Calculations on perovskite SrHfO3 with 1 Mg for Hf and 2 La for Sr in 8 formula units (lowest arrangement found, stress-free, space group P1, pseudocubic axes a ≤ b ≤ c) with r2SCAN+rVV10 (remark: not checked against measurements; includes local shifts around the defects) yield a polar displacement parallel to a averaged over hafnium sites of 0.002 Å, a b component of the average Hf polar displacement of 0.008 Å, a mean polar off-centring of hafnium along the c axis of 0.007 Å and an ionic polarization P$_{ion}$ (nominal charges) of 3.7 μC/cm².
With PBEsol, we obtain for the Ca$_{3}$Hf$_{2}$O$_{7}$ member of the Ruddlesden-Popper homologous series (stress-free, space group Cmc21, the ideal Ruddlesden-Popper cell's axes a ≤ b) (remark: not checked against measurements) a polar displacement parallel to a averaged over hafnium sites of 0.039 Å, a b component of the average Hf polar displacement of 0.039 Å, a mean polar off-centring of hafnium along the c axis of 0.000 Å and an ionic polarization P$_{ion}$ (nominal charges) of 14.4 μC/cm².
Calculations on perovskite SrHfO$_{3}$ with 1 Sr replaced by Mg in a supercell of 8 formula units (stress-free, space group Pm, pseudocubic axes a ≤ b ≤ c) with r2SCAN+rVV10 (remark: not checked against measurements; includes local shifts around the defects) yield a polar displacement parallel to a averaged over hafnium sites of 0.025 Å, a b component of the average Hf polar displacement of 0.049 Å, a mean polar off-centring of hafnium along the c axis of 0.000 Å and an ionic polarization P$_{ion}$ (nominal charges) of 13.2 μC/cm².
Calculations on SrHfO$_{3}$ (perovskite, 8 f.u. cell, 1 Sc in place of Hf, 1 F in place of O) (lowest arrangement found, stress-free, space group P1, pseudocubic axes a ≤ b ≤ c) with PBEsol (remark: not checked against measurements; includes local shifts around the defects) yield a polar displacement parallel to a averaged over hafnium sites of 0.001 Å, a b component of the average Hf polar displacement of 0.020 Å, a mean polar off-centring of hafnium along the c axis of 0.004 Å and an ionic polarization P$_{ion}$ (nominal charges) of 1.5 μC/cm².
With LDA, we obtain for SrHfO$_{3}$ perovskite containing 1 hafnium vacancy and 2 oxygen vacancies per 8 formula units (lowest arrangement found, stress-free, space group P1, pseudocubic axes a ≤ b ≤ c) (remark: not checked against measurements; includes local shifts around the defects) a polar displacement parallel to a averaged over hafnium sites of 0.071 Å, a b component of the average Hf polar displacement of 0.047 Å, a mean polar off-centring of hafnium along the c axis of 0.017 Å and an ionic polarization P$_{ion}$ (nominal charges) of 18.8 μC/cm².
With PBEsol, we obtain for perovskite SrHfO$_{3}$ with 2 substitutional Ga_Hf and 1 V_O in 8 formula units (lowest arrangement found, stress-free, space group Amm2, pseudocubic axes a ≤ b ≤ c) (remark: not checked against measurements; its symmetry isn't settled; includes local shifts around the defects) a polar displacement parallel to a averaged over hafnium sites of 0.009 Å, a b component of the average Hf polar displacement of 0.009 Å and a mean polar off-centring of hafnium along the c axis of 0.000 Å.
With PBEsol, we obtain for SrHfO$_{3}$ (perovskite, 8 f.u. cell, 1 Ga in place of Hf, 1 F in place of O) (lowest arrangement found, stress-free, space group P1, pseudocubic axes a ≤ b ≤ c) (remark: not checked against measurements; includes local shifts around the defects) a polar displacement parallel to a averaged over hafnium sites of 0.001 Å, a b component of the average Hf polar displacement of 0.005 Å, a mean polar off-centring of hafnium along the c axis of 0.021 Å and an ionic polarization P$_{ion}$ (nominal charges) of 1.2 μC/cm².